W_Ge-doped rutile-type GeO2 (P42/mnm) at 4.17% Ge-site occupancy (1.5×10^21 cm^-3), neutral-dopant supercell, cell held at the pristine r2SCAN lattice, point symmetry mmm at the site, spin-orbit coupling omitted
functional: TASK on r2SCAN geometries
remark: the same calculation in HSE06 missed its lab check; another form is close in energy, and other methods may prefer it; other states lie between the host-like edges
theoretical change in the band gap on doping (between the host-like band edges): 0.196 eV

Ga-site-doped GaAs (F-43m) with 3.4×10²⁰ Al atoms per cm³ (1.56% of that sublattice), periodically repeated neutral dopants, lattice constants fixed at the undoped r2SCAN values, no SOC
functional: DFT (r2SCAN)
remark: the same calculation in HSE06 missed its lab check
theoretical change in the band gap on doping (between the host-like band edges): 0.022 eV

bulk ZnO (P63mc) in which phosphorus occupies 6.25% of the zinc positions (impurity density 2.6×10²¹ cm⁻³), dopants neutral and periodically arranged, cell fixed at undoped r2SCAN, Wyckoff site symmetry m, no SOC
functional: TASK on r2SCAN geometries
remark: the same calculation in HSE06 missed its lab check
theoretical change in the band gap on doping (between the host-like band edges): 0.407 eV

heavily Lu-doped In2O3 (Ia-3) with 1.56% substitution on the In sublattice (4.8×10²⁰ cm⁻³), ordered neutral dopants, site CN = 6 (O neighbors), undoped-host lattice (r2SCAN), site sym. 2, w/o SOC
functional: DFT (r2SCAN)
remark: the same calculation in HSE06 missed its lab check; another form is close in energy, and other methods may prefer it
theoretical change in the band gap on doping (between the host-like band edges): 0.048 eV

cubic BN (F-43m) with Ge at 3.12% of the B positions and a dopant density of 2.7 × 10²¹ /cm³, periodically repeated neutral dopants, lattice constants fixed at the undoped r2SCAN values, no SOC
functional: DFT (r2SCAN)
remark: the same calculation in HSE06 missed its lab check
theoretical change in the band gap on doping (between the host-like band edges): -0.155 eV